{"compound": "α-BeO", "method": "PBEsol+D3(BJ)", "median optical transition energy [eV]": 13.72}